Within r²SCAN, a niobium-on-titanium substitution (Nb_Ti) in Ti3Cr2Si3 (P6_3/mcm) (sublattice concentration 1/12) is found to have an electronic density of states near the Fermi level (within about 0.4 eV) of 0.731 states/eV per atom. Hf2B3(100) surface (Cmcm) (5.2 Å thick layer) was studied in GGA-PBEsol, where its electronic density of states near the Fermi level (within about 0.2 eV) equals 0.549 states/eV per atom. Mg3Ga2SnO8 (Cm) was studied in HSE, where its computed largest gap near EF equals 4.096 eV and its computed electronic gap between occupied and empty levels equals 4.096 eV. In2GaAlP2As2 (C2) was studied in SevenNet-0 (machine-learned potential), where its transverse wave speed cT in a polycrystalline solid equals 2.428 km/s and its elastic-constant Debye temperature TD equals 277.4 K. A film with its surfaces parallel to the (110) planes of KNa2Sb (ca. 8 Å thick) was studied in LDA, where its computed minimum direct energy gap equals 0.163 eV. Within PBEsol+D3(BJ), a sulfur-on-fluorine substitution (S_F) in Cs2NaAlF6 (Fm-3m) (sublattice concentration 1/24) is found to have a computed largest gap near EF of 4.277 eV and a computed electronic gap between occupied and empty levels of 0.000 eV. Within r2SCAN+D3(BJ), a sheet of NbMo2S2Se4 (Cm) (1 layer) is found to have an E_vac − EF of 5.65 eV. Within GGA-PBEsol, a carbon-on-nitrogen substitution (C_N) (site 3 of 4) in Y3Sc3In2N8 (R-3m) (sublattice concentration 1/24) (remark: doubtful) is found to have a net spin magnetic moment per cell of 0.280 μ_B and a largest local spin magnetic moment μ_spin of 0.099 μ_B. Li5NBr2(010) surface (Immm) (9.0 Å thick layer) was studied in r²SCAN, where its valence band maximum below the vacuum level equals 2.95 eV. Within r²SCAN, ZnAl4As4Se (R3m) is found to have a me* of 0.34 m0. Zr2S(11-20) surface (P-3m1) (3.5 Å thick layer) was studied in HSE, where its electronic density of states near the Fermi level (within about 0.2 eV) equals 1.067 states/eV per atom. InPd2SbBi (C2/m) was studied in GGA-PBEsol, where its cell volume per atom equals 22.2 A^3/atom. Within r²SCAN, CaScTaIr2(100) surface (I-4m2) (8.7 Å thick layer) is found to have an E_vac − EF of 3.46 eV. Sc substituting for Ag in chalcopyrite AgGaS2 (I-42d) (1 in 16) was studied in LDA (remark: doubtful: it includes the strain energy of another functional's geometry), where its substitution energy equals -0.93 eV. HgZn2CdS4 (Pm) was studied in r2SCANh, where its computed band gap equals 1.89 eV. Within GGA-PBEsol, Ge3C5 (Cm) is found to have a hole eff. mass (directional harmonic avg.) of 0.461 m0. Within LDA, Ti2Ru3Ir3Al4 (Imm2) is found to have an electronic density of states near the Fermi level (within about 0.4 eV) of 0.281 states/eV per atom. Within GGA-PBEsol, Ag2PbMnCl6 (R-3) is found to have a bulk modulus B of 33 GPa. Within r²SCAN, neutral zinc on the magnesium site (Zn_Mg) in MgTiZn6 (P4/mmm) (32 atoms per supercell) is found to have an electronic density of states near the Fermi level (within about 0.4 eV) of 0.512 states/eV per atom. Lu12AsPS8 (Amm2) was studied in r²SCAN (remark: doubtful: the cell and its end members may not have kept one structure), where its mixing energy relative to Lu6AsS4 and Lu6PS4 in the Cmcm structure equals 0.227 meV atom⁻¹. Within rev-vdW-DF2, ordered GeS0.5Se0.5 (P2_1/c) is found to have a lattice parameter a of 7.573 Å, a unit-cell parameter b of 4.331 Å, a unit-cell edge length c of 10.81 Å, a volumetric mass density of 4.801 g/cc, a mean NN distance of 2.494 Å and a β angle of the conventional unit cell of 90.02 degrees. Mg3Sc3CuGe2 (P-62m) was studied in vdW-DF-C09 (remark: doubtful: it includes the strain energy of another functional's geometry), where its formation energy per atom equals -0.53 eV per atom. Within r²SCAN, MnPt4Co3Ni (Imm2) is found to have a formation energy per atom of -0.19 eV per atom. In6PSb5(100) surface (C2) (6.8 Å thick layer) was studied in GGA-PBEsol, where its electron affinity (EA) equals 4.53 eV.